Computed values

## Mg2Zn4SeS4Te [P3, no. 143]
DFT-r2SCAN results
static dielectric constant: 8.5

## LuScO2S [P4mm, no. 99]
DFT-PBEsol results
static dielectric constant: 15.1

## NaMgSb (sodium magnesium antimonide) [F-43m, no. 216]
DFT-PBEsol results
remark: doubtful
static dielectric constant: 14.1

## Rb2AuI [R-3m]
GAM results
static dielectric constant: 5.7

## In4SnO8 (indium tin oxide) [C2/m, no. 12]
DFT-r2SCAN results
static dielectric constant: 10.3

## In2AlP2As [P3m1, no. 156]
DFT-PBEsol results
remark: doubtful
static dielectric constant: 13.5

## CaGeF6 [R-3, no. 148]
DFT-PBEsol results
static dielectric constant: 5.1

## LaInCN2O2 [P3m1]
DFT-PBEsol results
static dielectric constant: 17.5

## MgZnTe2 (magnesium zinc telluride) [P-4m2, no. 115], (001) in-plane biaxial strain of -2.25%
DFT-PBEsol results
static dielectric constant: 9.6

## YIn3N4 (yttrium indium nitride) [P-43m, no. 215]
DFT-r2SCAN results
remark: doubtful
static dielectric constant: 12.2

## monoclinic LaNbO4, (001) in-plane biaxial strain of +2.4%
DFT-PBEsol results
static dielectric constant: 24.7
experiment: unstrained LaNbO4 (C2/c): static permittivity = 20 (ceramic, at microwave frequency)

## CsHS [P2_1/m, no. 11], at the lattice parameters of RbHS
DFT-r2SCAN results
static dielectric constant: 6.4